DFT results

V2O3F (Amm2) | r²SCAN+U | volume 11 Å³/atom
triclinic IrPdPt3 (P-1) | r2SCAN meta-GGA | shortest Ir–Pt distance 2.68 Å | shortest Pd–Pt distance 2.74 Å
hexagonal Ba3ZnTiWO9 (P63mc) | r²SCAN shifted to the HSE06 gap | absorption threshold for vertical transitions at α = 1 μm⁻¹ 4.64 eV | theoretical absorption onset relative to the band gap 0.23 eV | absorption threshold for vertical transitions at α = 10 μm⁻¹ 4.93 eV | α at 589 nm (direct transitions only) 0.00 per μm | theoretical maximum power conversion efficiency of a 0.5 μm thick solar cell from direct absorption 0.0 %
tetragonal Ba2Mg3In4Ga (P-4m2) | r2SCAN meta-GGA | interband imaginary permittivity ε″ at 0.5 eV 59 | interband imaginary permittivity ε″ at 0.75 eV 28 | interband imaginary permittivity ε″ at 1 eV 24 | interband imaginary permittivity ε″ at 1.25 eV 17 | interband imaginary permittivity ε″ at 1.5 eV 17 | interband imaginary permittivity ε″ at 2 eV 19